DFT results

Formula & Space group & System & Theory & Remark & Result \\
\hline
Ti$_3$Ga$_2$O & P4$_1$32 & - & DFT-PBEsol & - & density of states within about 0.4 eV of the Fermi level 0.478 states/eV per atom \\
Co$_2$PdAl$_3$ & P4/mmm & (110) slab, t$_{film}$ = 5.9 Å & hybrid DFT (HSE06) & doubtful & work function 4.8 eV \\
Ba3In2Ge4 & C2/m & - & DFT (LDA) & - & density of states within about 0.2 eV of the Fermi level 0.151 states/eV per atom \\
C$_6$NH$_6$Br$_3$ & P2$_1$/m & I$_{\mathrm{Br}}$ (site 1 of 3), 1-in-6 replacement & SevenNet-l3i5+D3(BJ) (machine-learned potential) & - & substitution energy 0.2 eV \\
Sr2IrGaO6 & C2/m & - & DFT (r2SCAN) & - & magnetic moment 0.2 μB per atom \\
CoO$_8$Cl$_2$ & R$\bar{3}$ & - & HISS & - & magnetic moment 0.3 μB per atom \\
Sc$_5$RuAu$_4$ & P4/mmm & (110) slab, t$_{film}$ = 9.3 Å & r²SCAN+SOC & doubtful: it includes the strain energy of another functional's geometry & surface energy 1.4 J/m² \\
HfSnSSe$_3$ & - & nanosheet & MS1 & - & ionization energy 6.3 eV \\
La$_2$YPt$_2$ & P4/mbm & - & vdW-DF-cx & - & density of states within about 0.4 eV of the Fermi level 0.959 states/eV per atom \\
Mn$_2$FeB$_2$ & P4/mbm & (101) slab, t$_{film}$ = 6.4 Å & DFT (r2SCAN) & - & density of states within about 0.2 eV of the Fermi level 0.543 states/eV per atom; spin polarisation near the Fermi level -5.78 %; largest spin moment on one atom 3.579 μB \\
Ca$_2$PdCuAl$_4$ & Amm2 & (010) slab, t$_{film}$ = 10.4 Å & HISS & - & work function 3.8 eV \\
TaNb$_2$Mo$_5$ & I4/mmm & - & hybrid DFT (HSE06) & - & calculated band gap 0.0 eV \\
Sr6AlInO2 & Fm-3m & - & vdW-DF3-opt2 & - & volume 27 Å³ per atom \\
K2PdF3Br & Amm2 & (010) surface, 9.9 Å film & DFT-PBEsol & - & ionization energy 5.1 eV \\
La2Cr2CSi2 & I4/mmm & (100) surface, 9.9 Å film & DFT (r2SCAN) & doubtful & magnetic moment 0.5 μB per atom \\
Ca2Ir2Ni & Immm & (100) surface, 4.3 Å film & PET-OMat-S (machine-learned potential) & - & surface energy 1.2 J/m² \\
Ru$_3$Co$_2$Ni & P3m1 & - & DFT-PBEsol & - & lattice constant a 2.625 Å; lattice constant c 12.16 Å; density 10.98 g/cm³; mean distance to the nearest neighbour 2.498 Å; shortest distance between two atoms 2.412 Å \\
Sc5S2 & C2/c & (001) surface, 12.4 Å film & r²SCAN+D3(BJ)-ATM & - & density of states within about 0.2 eV of the Fermi level 1.091 states/eV per atom \\
Mg5PrY2 & Fmmm & - & PET-OMat-S (machine-learned potential) & - & volume 27 Å³ per atom \\
VSe$_2$ & Cmce & nanosheet, layer number N = 1 & DFT (LDA) & - & electron affinity 5.6 eV \\
MoRu$_2$ & P6$_3$/mmc & (0001) slab, t$_{film}$ = 19.6 Å & WC & - & calculated band gap 0.0 eV \\
Ag$_4$Cu$_3$ & C2/m & (110) slab, t$_{film}$ = 10.9 Å & DFT-PBEsol & - & work function 4.4 eV \\
Sr$_4$IrRuO$_8$ & Cmmm & - & hybrid DFT (HSE06) & doubtful: it includes the strain energy of another functional's geometry & formation energy -2.1 eV per atom \\
Na$_2$HgF$_4$ & C2/m & (010) slab, t$_{film}$ = 5.1 Å & DFT (r2SCAN) & - & surface energy 0.5 J/m² \\